First-principles data

| formula | space group | functional | ΔHf [eV per atom] |
|---|---|---|---|
| ZrPtS4 | C2/m, monoclinic | optB88-vdW | -1.12 |